DFT results

[DFT (PBE)] rhombohedral MgN₂Sn in R3m, (112̄0) facet, film thickness 10.1 Å (remark: doubtful: it includes the strain energy of another functional's geometry): surface energy = 1.34 J/m²
[AM05] ZrTa2C3 in Immm, (001) surface, 19.3 Å film (remark: doubtful: it includes the strain energy of another functional's geometry): surface energy = 4.01 J/m²
[PBE+D4] wurtzite OZn in P6₃mc, (101̄0) facet, film thickness 11.2 Å (remark: doubtful: it includes the strain energy of another functional's geometry): surface energy = 1.20 J/m²
[revPBE] cubic Au₃Li in Pm3̄m, (111) facet, film thickness 6.9 Å (remark: doubtful: it includes the strain energy of another functional's geometry): surface energy = 0.50 J/m²
[revPBE] HfO2 in P42/nmc, (100) surface, 3.6 Å film (remark: doubtful: it includes the strain energy of another functional's geometry): surface energy = 0.73 J/m²
[DFT (PBEsol)] orthorhombic B₂CoFe in Pmn2₁, (100) facet, film thickness 6.0 Å: surface energy = 3.44 J/m²
[PBEsol+D3(BJ)] PbSiGe2 in R3m, (11-20) surface, 4.2 Å film (remark: doubtful: it includes the strain energy of another functional's geometry): surface energy = 0.81 J/m²
[DFT (PBE)] corundum-type In₂S₃, (0001) facet, film thickness 11.7 Å (remark: doubtful: it includes the strain energy of another functional's geometry): surface energy = 0.11 J/m²
[DFT (PBE)] NaCl-type HRb, (110) facet, film thickness 12.6 Å (remark: doubtful: it includes the strain energy of another functional's geometry): surface energy = 0.25 J/m²
[DFT-LDA] löllingite (As₂Fe), (010) facet, film thickness 11.7 Å (remark: doubtful): surface energy = 1.74 J/m²
[PET-MAD-S 1.6+D3(BJ) (machine-learned potential)] NaLi2Sc3N3Cl3 in Cm, (010) surface, 15.0 Å film: surface energy = 1.35 J/m²
[DFT-LDA] wurtzite MgTe, (101̄0) facet, film thickness 7.9 Å (remark: doubtful: it includes the strain energy of another functional's geometry): surface energy = 0.38 J/m²